{"formula": "V_O+H near the SiO2-on-Si(001) interface (model 3)", "case": "0.3 Å from interface 1 on the Si side", "xc": "HISS", "remark": "one site in one model; a metastable level in HSE06; the same calculation in HSE06 missed its lab check", "transition level above valence band of Si (+1/0) [eV]": 0.94, "transition level above valence band of Si (0/-1) [eV]": 1.12}